First-principles data

* CsAuMgTe2 (space group Cmme, #67), (010) plane strained biaxially by -3%: r2SCAN volume 35.2 Å³ per atom
* BaMgB2O5 (space group C2, #5), (100) plane strained biaxially by +0.5%: SevenNet-0+D3(BJ) (machine-learned potential) volume 13.3 Å³ per atom